DFT results

## ZnAlSbTe in #160
r²SCAN results
B0: 52 GPa